First-principles data

CaYNi4 (space group Immm)
functional: DFT-r2SCAN
remark: the magnetic order is undecided
largest atomic moment: 0.18 μB
magnetisation: 0.00 T
size of the spin polarisation at Fermi level: 0.00 %
lead of parallel spins over the best other order: -1 meV per magnetic atom

Cd4Ti8N7 (space group P4mm)
functional: DFT-r2SCAN
remark: the magnetic order is undecided
largest atomic moment: 0.18 μB
magnetisation: 0.02 T
size of the spin polarisation at Fermi level: 5 %
lead of parallel spins over the best other order: 0.0 meV per magnetic atom

MnU4N8 (space group P4/mmm)
functional: DFT-r2SCAN
largest atomic moment: 2.41 μB
magnetisation: 0.00 T
lead of parallel spins over the best other order: -91 meV per magnetic atom

Ni(HNO3)(NO3)2 (space group P1)
functional: r2SCAN+U+rVV10
remark: the magnetic order is undecided
largest atomic moment: 1.70 μB
magnetisation: 0.16 T
lead of parallel spins over the best other order: 0.0 meV per magnetic atom

Al8 B1 F1 O27 V7 (space group P1)
functional: DFT-HSE06
remark: the magnetic order is undecided
largest atomic moment: 0.73 μB
magnetisation: 0.16 T
lead of parallel spins over the best other order: 0.0 meV per magnetic atom

Co2 Ni1 Pt3 (space group P-3m1)
functional: DFT-r2SCAN
remark: the magnetic order is undecided
largest atomic moment: 2.17 μB
magnetisation: 0.87 T
size of the spin polarisation at Fermi level: 59 %
lead of parallel spins over the best other order: 0.0 meV per magnetic atom

Fe1 N1 Ni7 (space group Pmma)
functional: DFT-r2SCAN
remark: the magnetic order is undecided
largest atomic moment: 3.27 μB
magnetisation: 0.00 T
size of the spin polarisation at Fermi level: 0.00 %
lead of parallel spins over the best other order: -2 meV per magnetic atom

Cd8 Cu1 Hg2 Mo1 Se4 Te8 (space group Cm)
functional: r2SCANh
largest atomic moment: 2.05 μB
magnetisation: 0.05 T

Al8 Mg1 Ti7 (space group I4/mmm)
functional: DFT-r2SCAN
remark: the magnetic order is undecided
largest atomic moment: 0.99 μB
magnetisation: 0.13 T
size of the spin polarisation at Fermi level: 13 %
lead of parallel spins over the best other order: 2 meV per magnetic atom

Co1 Ni1 Si1 (space group Pnma)
functional: DFT-r2SCAN
largest atomic moment: 0.56 μB
magnetisation: 0.23 T
size of the spin polarisation at Fermi level: 37 %
lead of parallel spins over the best other order: 7 meV per magnetic atom

Co3 Pd1 Te4 (space group P-42m)
functional: r2SCAN+rVV10
largest atomic moment: 1.76 μB
magnetisation: 0.00 T
size of the spin polarisation at Fermi level: 0.00 %
lead of parallel spins over the best other order: -15 meV per magnetic atom

Ag1 Cu2 Hf3 (space group P4/nmm)
functional: DFT-r2SCAN
remark: the magnetic order is undecided
largest atomic moment: 0.26 μB
magnetisation: 0.12 T
size of the spin polarisation at Fermi level: 5 %
lead of parallel spins over the best other order: 2 meV per magnetic atom

wurtzite MnO
functional: DFT-r2SCAN
largest atomic moment: 3.88 μB
magnetisation: 0.00 T
lead of parallel spins over the best other order: -225 meV per magnetic atom
measured: MnO (Fm-3m): ordered moment 4.79 μB (for Mn)

orthorhombic CoSe2 (space group Pnnm)
functional: DFT-r2SCAN
largest atomic moment: 1.12 μB
magnetisation: 0.22 T
size of the spin polarisation at Fermi level: 100 %
lead of parallel spins over the best other order: 68 meV per magnetic atom

La3Tl2 (space group P4/mbm)
functional: DFT-r2SCAN
remark: the magnetic order is undecided
largest atomic moment: 0.07 μB
magnetisation: 0.04 T
size of the spin polarisation at Fermi level: 25 %
lead of parallel spins over the best other order: 3 meV per magnetic atom

Mn1 Ni2 Sn2 (space group P-3m1)
functional: DFT-r2SCAN
largest atomic moment: 3.97 μB
magnetisation: 0.00 T
size of the spin polarisation at Fermi level: 0.00 %
lead of parallel spins over the best other order: -42 meV per magnetic atom